Simulation summary

TaAgAl (P4/nmm)
functional: r²SCAN
magnetization M: 0.00 Bohr magnetons per atom

rhombohedral Al1 Mo2 Tc2 Ti2 (R-3m)
functional: r²SCAN
magnetization M: 0.00 Bohr magnetons per atom

triclinic Ag1 Al1 Cu1 In2 Li1 Mg4 S10 (P1)
functional: HSE06's gap, shifted by Allen-Heine-Cardona theory (r2SCAN) and a learned potential's expansion (of a structure that only it relaxed)
renormalized bandgap at 300 K with phonons from r²SCAN: 2.31 eV

orthorhombic Bi1 K3 O9 Pa2 (Cmmm)
functional: r²SCAN
remark: the crystal is unstable
energy cost of O2 loss: 1.02 eV per molecule

GaTi2VO8 (Pmma)
functional: HSE06
calculated minimum direct band gap: 3.04 eV
bandgap calculated with spin–orbit coupling (SOC): 2.86 eV

triclinic Al1 Ga1 Se3 Te1 Zn1 (P1)
functional: the study of doping limits (r2SCAN+rVV10, against HSE06's band edges)
EF − EV at the p-type doping limit: 0.65 eV
EC − EF at the n-type doping limit: 1.01 eV
lower of the n-type and p-type doping limits: 0.65 eV

(0 0 1) triclinic K1 Li2 O24 Si8 Ti4 surface (P-1)
functional: r²SCAN
electron work function: 4.28 eV

tetragonal Sc4 Se5 (I4/m)
functional: r²SCAN
average volume per atom: 22.1 Å3/atom

trigonal B24 Cu1 Re16 (P-3m1)
functional: r²SCAN
average volume per atom: 9.9 Å3/atom

Nd4Si2O7Te2S (I41/amd)
functional: HSE06
remark: 4f levels left out
calculated minimum direct band gap: 3.15 eV

hexagonal Al3 Ir1 (P63/mmc), H_i
functional: r²SCAN
H binding energy (one added atom): 0.28 eV
ΔV_rel(H_i): 1.2 Å3
H-induced change in net cell magnetic moment (one atom added): 0.00 μB

Sc2ZrN3 (Immm), (105) surface
functional: r²SCAN
surface energy γ: 1.82 J/m^2